According to HSE06 hybrid DFT, CsZnI3 (Cmc21) has a calculated energy band gap of 4.2 eV. According to BEEF-vdW, Zr3Ni2Ga (P4/mmm) has a calculated energy band gap of 0.0 eV. According to PBEsol+DMFT, LaRuSn3 (I4mm) has a calculated energy band gap of 0.0 eV. When LaRuSn3 (Pr3Rh4Sn13 type, Pm-3n) is measured, the band gap is 0 eV (a metal, no gap). At the HISS level, Cu2AlBS4 (I-4) ((001) biaxial strain, ε_∥ = +1.6%, ε_⊥ = 0) shows a calculated energy band gap of 3.5 eV. At the vdW-DF-cx level, Mg2Cu3As (R-3m) shows a calculated energy band gap of 0.0 eV. According to HSE06 hybrid DFT, NiCu2Sn (Amm2) (lattice parameters set to AgCu2Sn values) has a calculated energy band gap of 0.0 eV. According to HSE06 hybrid DFT, Sn2Ge7Si (P1) has a calculated energy band gap of 0.6 eV. According to r2SCAN meta-GGA, BaSr2Pb3S6 (C2/m) (on the lattice of BaCa2Pb3S6) has a calculated energy band gap of 2.1 eV.